DFT results

crystal  method  remark  result
F$\bar{4}$3m NbRuSb(110) covered by I4$_{1}$/amd HfSiO$_{4}$(100)  r²SCAN+rVV10 with HSE06 band edges  -  barrier height for holes going from HfSiO$_{4}$ to NbRuSb -4.37 eV; barrier height for electrons going from NbRuSb to HfSiO$_{4}$ 1.93 eV
P63/mmc Ru(0001) on R-3m NaYS2(0001)  r²SCAN+rVV10  this method failed a lab check: work of separation  ideal work of separation (W$_{sep}$) 0.463 J m-2
P63/mmc Tl(0001) on P-6m2 MoP(10-11)  r²SCAN+rVV10  -  ideal work of separation (W$_{sep}$) 1.94 J m-2; d$_{min}$ (film–substrate) 2.84 angstrom; work function difference (Tl minus MoP) -0.688 eV
Fm$\bar{3}$m Au(100) on an I4$_{1}$/a BaMoO$_{4}$(001) substrate  r²SCAN+rVV10 with HSE06 band edges  this method failed a lab check: a barrier's change between two metals on one substrate  n-type Schottky barrier 1.99 eV; p-type Schottky barrier 3.54 eV
In0.125Ga0.875As/Al0.375Ga0.625As on GaAs(001)  HSE06 + spin-orbit coupling  -  barrier height for electrons going from In$_{0.125}$Ga$_{0.875}$As to Al$_{0.375}$Ga$_{0.625}$As 0.449 eV; barrier height for holes going from In$_{0.125}$Ga$_{0.875}$As to Al$_{0.375}$Ga$_{0.625}$As 0.274 eV; calculated band gap E$_{g}$ of In$_{0.125}$Ga$_{0.875}$As 1.09 eV; calculated band gap E$_{g}$ of Al$_{0.375}$Ga$_{0.625}$As 1.81 eV
Pnma SrGd$_{2}$O$_{4}$(001)/P4mm BaTiO$_{3}$(110) interface  r²SCAN+rVV10  -  ideal work of separation (W$_{sep}$) 1.87 J m-2; d$_{min}$ (film–substrate) 1.95 angstrom; interface dipole potential -0.394 eV
C2/m HgCdO$_{2}$(100) covered by F$\bar{4}$3m CdTe(110)  r²SCAN+rVV10 with HSE06 band edges  -  barrier height for holes going from CdTe to HgCdO$_{2}$ 1.32 eV; barrier height for electrons going from HgCdO$_{2}$ to CdTe 0.760 eV
Fm-3m Al(111) on Fd-3m Mg2GeO4(111), fit 2  r²SCAN+rVV10  this method failed a lab check: work of separation  ideal work of separation (W$_{sep}$) 2.70 J m-2